## Sc3Fe2Si3 in Cmcm, dilute Cr solute
r2SCAN results
remark: it replaces Fe; with a chemical potential of -0.03 eV for the replaced atom
ΔH_sol (elemental solute reference): 0.32 eV

## Al6Fe in Cmcm, No. 63, isolated P solute atom
r2SCAN results
remark: it replaces Al; with a chemical potential of 0.0 eV for the replaced atom
ΔH_sol (elemental solute reference): 0.54 eV

## D019 InNi3, isolated Si solute atom
r2SCAN results
remark: it replaces In; with a chemical potential of -0.44 eV for the replaced atom
ΔH_sol (elemental solute reference): -1.39 eV

## SnTeZr in P4/nmm, No. 129, isolated Pt solute atom
r2SCAN results
remark: it replaces Sn; with a chemical potential of -0.2 eV for the replaced atom
ΔH_sol (elemental solute reference): -1.04 eV

## antiperovskite InNSc3, dilute O_N
r2SCAN results
remark: with a chemical potential of -4.83 eV for the replaced atom
ΔH_sol (elemental solute reference): -6.65 eV

## hcp Re in P63/mmc, dilute Ir solute
r2SCAN results
remark: it replaces Re
ΔH_sol (elemental solute reference): -0.90 eV
E_sol at the solubility limit: 0.05 eV
volume change: -0.8 Å³ per solute atom
maximum binding energy between the solute and a neighbouring vacancy: 0.01 eV

## C2MoY in Pnma, No. 62, dilute O_C
r2SCAN results
remark: with a chemical potential of 0.0 eV for the replaced atom
ΔH_sol (elemental solute reference): -4.88 eV

## B1 NZr, isolated Al solute atom
r2SCAN results
remark: it replaces Zr; with a chemical potential of -2.72 eV for the replaced atom
ΔH_sol (elemental solute reference): -0.37 eV

## PdSn3Sr in I4mm, No. 107, isolated S solute atom
r2SCAN results
remark: it replaces Sn; with a chemical potential of -0.09 eV for the replaced atom
ΔH_sol (elemental solute reference): -0.71 eV

## Si3V5 in P63/mcm, No. 193, isolated Fe solute atom
r2SCAN results
remark: it replaces V; with a chemical potential of -0.6 eV for the replaced atom
ΔH_sol (elemental solute reference): 0.23 eV

## epsilon-NTi2 in P42/mnm, No. 136, isolated Sn solute atom
r2SCAN results
remark: it replaces Ti; with a chemical potential of -0.37 eV for the replaced atom
ΔH_sol (elemental solute reference): 3.76 eV

## Nb in Im-3m, dilute P solute
r2SCAN results
remark: it replaces Nb
ΔH_sol (elemental solute reference): -1.30 eV
E_sol at the solubility limit: 1.61 eV
volume change: -6.9 Å³ per solute atom
maximum binding energy between the solute and a neighbouring vacancy: 0.66 eV

## NaCl-type MnN, isolated Pt solute atom
r2SCAN results
remark: it replaces Mn; with a chemical potential of -0.57 eV for the replaced atom
ΔH_sol (elemental solute reference): 3.44 eV

## eta-AuSn4 in Ccce, No. 68, isolated Ag solute atom
r2SCAN results
remark: it replaces Sn; with a chemical potential of 0.0 eV for the replaced atom
ΔH_sol (elemental solute reference): 0.07 eV

## Ti2AlN in P63/mmc, dilute In solute
r2SCAN results
remark: it replaces Al; with a chemical potential of -0.78 eV for the replaced atom
ΔH_sol (elemental solute reference): -0.37 eV

## Ge3La2Zn6 in P-62m, No. 189, isolated P solute atom
r2SCAN results
remark: it replaces Ge; with a chemical potential of -0.32 eV for the replaced atom
ΔH_sol (elemental solute reference): -0.57 eV

## AlCCr2 MAX phase in P63/mmc, No. 194, dilute F_C
r2SCAN results
remark: with a chemical potential of -0.06 eV for the replaced atom
ΔH_sol (elemental solute reference): -0.77 eV

## MoP in P-6m2, No. 187, isolated Zr solute atom
r2SCAN results
remark: it replaces Mo; with a chemical potential of -1.16 eV for the replaced atom
ΔH_sol (elemental solute reference): -1.94 eV

## epsilon-Fe2N-type CW2, dilute Sc_W
r2SCAN results
remark: with a chemical potential of 0.0 eV for the replaced atom
ΔH_sol (elemental solute reference): -1.62 eV

## Mo9Se11 in P63/m, dilute Ta solute
r2SCAN results
remark: it replaces Mo; with a chemical potential of 0.0 eV for the replaced atom
ΔH_sol (elemental solute reference): -0.53 eV

## NiPRh in P4/nmm, No. 129, isolated Mn solute atom
r2SCAN results
remark: it replaces Rh; with a chemical potential of -1.05 eV for the replaced atom
ΔH_sol (elemental solute reference): -0.28 eV

## ZrNiBi in F-43m, dilute Cu solute
r2SCAN results
remark: it replaces Bi; with a chemical potential of -0.38 eV for the replaced atom
ΔH_sol (elemental solute reference): -1.45 eV

## PtTe in R-3m, No. 166, isolated Cu solute atom
r2SCAN+rVV10 results
remark: it replaces Pt; with a chemical potential of -0.08 eV for the replaced atom
ΔH_sol (elemental solute reference): 0.93 eV

## awaruite (FeNi3), isolated Ba solute atom
r2SCAN results
remark: it replaces Fe; with a chemical potential of -0.51 eV for the replaced atom
ΔH_sol (elemental solute reference): 4.50 eV

## χ-Co3W, isolated Ge solute atom
r2SCAN results
remark: it replaces Co; with a chemical potential of 0.0 eV for the replaced atom
ΔH_sol (elemental solute reference): 0.15 eV

## Ir3Si in I4/mcm, No. 140, isolated Zr solute atom
r2SCAN results
remark: it replaces Si; with a chemical potential of -1.7 eV for the replaced atom
ΔH_sol (elemental solute reference): -1.60 eV

## MnP-type NiSi in Pnma, No. 62, isolated Sb solute atom
r2SCAN results
remark: it replaces Si; with a chemical potential of -0.31 eV for the replaced atom
ΔH_sol (elemental solute reference): 1.35 eV

## orthorhombic CMo2, isolated Al solute atom
r2SCAN results
remark: it replaces Mo; with a chemical potential of -0.08 eV for the replaced atom
ΔH_sol (elemental solute reference): 0.27 eV

## C54-Si2Ti, isolated Ta solute atom
r2SCAN results
remark: it replaces Ti; with a chemical potential of -1.59 eV for the replaced atom
ΔH_sol (elemental solute reference): -1.50 eV

## Hf3Al3C5 in P63/mmc, dilute Rh solute
r2SCAN results
remark: it replaces Al; with a chemical potential of -0.42 eV for the replaced atom
ΔH_sol (elemental solute reference): 2.08 eV

## CGaNb3 in Cmcm, No. 63, isolated Cu solute atom
r2SCAN results
remark: it replaces Ga; with a chemical potential of -1.14 eV for the replaced atom
ΔH_sol (elemental solute reference): 0.17 eV

## Nb3B4 in Immm, dilute Cr solute
r2SCAN results
remark: it replaces Nb; with a chemical potential of -1.2 eV for the replaced atom
ΔH_sol (elemental solute reference): 0.25 eV